DFT results

ZrSn2N4 in R3m was studied in rVV10 (remark: doubtful: it includes the strain energy of another functional's geometry), where its E_form equals -0.33 eV/atom.
rhombohedral Pt₄S₇Te in R3m, No. 160 was studied in r2SCAN meta-GGA, where its E_form equals -0.46 eV/atom.
orthorhombic PbSn₃Se₂S₂ in Cmmm, No. 65 was studied in r2SCAN meta-GGA, where its E_form equals -0.46 eV/atom.
monoclinic Sn₄Si₃Ge in Cm, No. 8 was studied in PET-MAD-S 1.6 (machine-learned potential), where its E_form equals 0.11 eV/atom.
Within AM05, monoclinic KSeAsS in Cc, No. 9 is found to have an E_form of -0.61 eV/atom.
La2NiGe3 in Pmm2 was studied in PET-OMat-S (machine-learned potential), where its E_form equals -0.79 eV/atom.
tetragonal IrPt₂Sn in P4/mmm, No. 123 was studied in PET-OMat-S (machine-learned potential), where its E_form equals -0.22 eV/atom.
Within DFT (PBEsol), tetragonal Fe₂RuAl₃ in P4/mmm, No. 123 is found to have an E_form of -0.44 eV/atom.